First-principles data

crystal	symmetry	system	observed	functional	remark	result
Mg2Pb	Fm-3m	-	Debye temperature = 244 K (300 K)	DFT (LDA)	-	longitudinal speed of sound in a polycrystal 3.765 km/s; transverse speed of sound in a polycrystal 2.189 km/s; elastic Debye temperature 243.9 K
ZnMgSeTe	Pmm2, no. 25	+1.5% (001) biaxial strain	-	PET-OMat-S (machine-learned potential)	-	volume 28.9 Å³/atom
WRuN2	R-3m, no. 166	-	-	DFT-PBEsol	-	density of states within about 0.2 eV of the Fermi level 0.588 states/eV per atom; mean Fermi velocity 5.499 10⁵ m/s
vacancy-ordered double perovskite PbCs2Cl6	-	at a pressure of 1.5 GPa	-	DFT-PBE	without LO-TO splitting	highest zone-center phonon frequency 259 cm-1
PtSiCSn	R3m, no. 160	at a pressure of 16 GPa	-	rev-vdW-DF2	-	volume 14.1 Å³/atom
TaWN2	Cm	+1.6% biaxial strain in the (001) plane	-	BLYP	-	density of states within about 0.4 eV of the Fermi level 0.451 states/eV per atom
SnGe2Te3	P4/mmm, no. 123	at a pressure of 2 GPa	-	DFT-PBE	-	volume 28.3 Å³/atom
ZnCd2Cl6	-	sheet	-	PBE+D3	-	electron affinity 3.93 eV
Fe3Si	Fm-3m, no. 225	-	formation enthalpy = -0.243 eV/atom (298 K)	MS2	doubtful: it includes the strain energy of another functional's geometry	formation energy -0.23 eV/atom
CuMg2Ge	F-43m, no. 216	-	-	DFT-PBE	-	lowest optical phonon at the zone centre (negative if imaginary) 47.88 cm⁻¹
InCuLiS3	Imm2, no. 44	-	-	PET-MAD-S 1.6 (machine-learned potential)	-	volume 18.8 Å³/atom
YSc2N3	I4/mmm	+2.4% biaxial strain in the (001) plane	-	rev-vdW-DF2	without LO-TO splitting	highest zone-center phonon frequency 597 cm-1
hexagonal Rb3Sb	P63/mmc	-	Rb3Sb (cubic): band gap = 1.0 eV (p-type)	PBE0@PBE	-	calculated band gap 1.28 eV
Na6SiWO8	P2, no. 3	+0.5% (100) biaxial strain	-	DFT-PBEsol	doubtful	mean electron effective mass 3.47 m_e
PdNi2Si6	I4/mmm	at 4.5 GPa	-	DFT-PBE	-	density of states within about 0.2 eV of the Fermi level 0.302 states/eV per atom
MgZrTa2O8	Cm	+1% biaxial strain in the (001) plane	-	DFT-PBE	-	volume 13.2 Å³/atom
SrZn3O4	R-3m	-	-	rigid-ion Morse (force field)	-	elastic constant C44 84.63 GPa
PbSi5N8	Pm, no. 6	-	-	PET-OMat-S (machine-learned potential)	without LO-TO splitting	highest zone-center phonon frequency 981 cm-1
GeSi4C5	R3m	-	-	DFT (LDA)	-	hole mass (harmonic mean over directions) 0.603 m_e
SnSi5	Imm2	-1% biaxial strain in the (001) plane	-	DFT-PBEsol	-	lattice constant a 3.925 Å; lattice constant b 11.77 Å; lattice constant c 5.672 Å; density 3.284 g/cm³; mean distance to the nearest neighbour 2.376 Å; shortest distance from Sn to its first shell of neighbours 2.541 Å
Sr2HfGeO6	Fm-3m	-	-	r²SCAN+rVV10	without LO-TO splitting	highest zone-center phonon frequency 861 cm-1
AlPd2Eu2	Fdd2, no. 43	-	-	PBE+U	-	net magnetic moment 2.87 μB/atom
La3Ge7	Cmmm, no. 65	-	-	PET-MAD-S 1.6 (machine-learned potential)	-	volume 23.4 Å³/atom
Pb5C4Ge	R3m, no. 160	-	-	rVV10	-	density of states within about 0.2 eV of the Fermi level 0.201 states/eV per atom